DFT results

Within HSE06-D3(BJ)//r2SCAN+rVV10 with a CCSD(T) cluster correction, the etch step (*O)2SiF2 + H2O(g) + H2O(g) → (*O)SiF2(OH) + *OH + H2O(g) (H2O breaking the Si-O back bond, with a second H2O as the proton's relay; once the site has reacted with 1 HF) on OH-terminated amorphous SiO$_{2}$ (4.1 OH nm⁻²) (reacting Si: initial d(Si-F) = 1.57, 1.58 Å, d(Si-O) = 1.60, 1.61 Å, 1.61 Å bond broken, 1.45 nm² supercell) (remark: not checked against measurements; one patch of a glass that a learned potential made; one site of one small amorphous model; the surface is metastable, as it has a lower form) is found to have a combined adsorption energy E$_{ads}$ of both molecules in the pre-reaction complex (negative if favourable) of -1.36 eV and an E(separated products) − E(separated reactants) of -0.42 eV.